DFT results

When Na5Bi(P2O7)2 [P-1] is calculated with r2SCAN, the field gradient Vzz (Bi) is -20.0 ×10²¹ V/m², the field gradient's asymmetry (Bi) is 0.40, the quadrupole coupling size (Bi) is 204 MHz and the highest NQR line (Bi) is 33.5 MHz.
When VAu [C2/m, #12] is calculated with r2SCAN, the theoretical band gap with spin-orbit coupling is 0.00 eV.
We ran HSE06 on LiBaUN₃ [P2₁/m, #11] and found that its theoretical least direct gap is 2.45 eV, its theoretical band gap with spin-orbit coupling is 2.20 eV and its theoretical least direct gap with spin-orbit coupling is 2.33 eV.
We ran r2SCAN on CaMn₆GaGe₅ [P6̄m2, #187] and found that its electrons per atom (filled shells, Ge 4s) is 1.5, its band centre from the Fermi level (filled shells, Ge 4s) is -8.85 eV, its electrons per atom (filled shells, Ge 4p) is 3.2 and its band centre from the Fermi level (filled shells, Ge 4p) is -3.26 eV.
We ran r2SCAN on CuGa3 [Immm] and found that its interband ε2 (3 eV) is 9.2 and its interband ε2 (5 eV) is 4.2.
When C7H18Br2N4OPdS [P-1] is calculated with r2SCAN+rVV10, the energy above hull is 240 meV/atom, the cohesive energy is 3.98 eV/atom and the density is 2.32 g/cm³.
When C₂₂H₁₂N₄ [P1̄, #2] is calculated with r2SCAN+rVV10, the hole mass (at 10° from b) is 14 m_e and the hole mass (at 14° from the normal to the bc plane) is 23 m_e.
We ran r2SCAN+rVV10 on Na3LiU2Se6 [C2/m] and found that its spin polarisation of current is 100 %.
We ran r2SCAN with spin–orbit coupling on C₁₃H₆O₄S₅ [Cm, #8] and found that its valence spin splitting is 1 meV and its conduction spin splitting is 1 meV.
When the 121Sb Mössbauer spectrum of PdAgSb4 [P21/c] is calculated with r2SCAN, the mean isomer shift against InSb is -1.73 mm/s.
When C17H12N2O [P-1] is calculated with r2SCAN+rVV10, the mean Bader basin volume (C) is 10.3 Å³, the mean Bader basin volume (H) is 6.4 Å³, the mean Bader basin volume (O) is 13.8 Å³ and the mean Bader basin volume (N) is 22.1 Å³.
When TaFePd₆ [P4/mmm, #123] is calculated with r2SCAN, the nearest neighbours (Pd–Pd) is 2.75 Å, the nearest neighbours (Ta–Pd) is 2.75 Å and the nearest neighbours (Fe–Pd) is 2.76 Å.